selenium (P3<sub>1</sub>21, no. 152), at 4 GPa / PBEsol / enthalpy relative to the P3221 phase: 0.000 meV per atom